Simulation summary

According to GGA-PBEsol, Pb₃MgSeTe₃ (R3m) has an E_f of -0.37 eV/atom.

According to SCAN+rVV10, MoNiCu (P-6m2) has an E_f of 0.07 eV/atom.

According to r2SCAN+D3(BJ), Ba2LaSbO6 (Fm-3m) has an E_f of -2.91 eV/atom.

According to HSE06, Al₂PtCo₂La (Cccm) has an E_f of -0.49 eV/atom.

At the HSE06 level, Sr2Ca2Bi2S (I4/mmm) shows an E_f of -1.41 eV/atom.

At the MACE-MPA-0 (machine-learned potential) level, CdHgSe₂ (R3m) shows an E_f of -0.43 eV/atom.

At the r2SCAN+D3(BJ) level, Ti₃Se₄Te₂ (P3m1) shows an E_f of -1.15 eV/atom.

At the RPA@PBEsol level, Ir₃W (Pm3̄m) (remark: doubtful: it includes the strain energy of another functional's geometry) shows an E_f of -0.29 eV/atom.

According to r2SCAN+SOC, Ga₃In₂As₄Sb (R3m) has an E_f of -0.35 eV/atom.

According to HSE06, CaPtSi (P4/nmm) has an E_f of -0.83 eV/atom.

At the MACE-MPA-0 (machine-learned potential) level, LaScCu2O2Te2 (P4mm) shows an E_f of -1.83 eV/atom.

At the GGA-PBEsol level, InCsF₃ (Fm3̄m) shows an E_f of -2.50 eV/atom.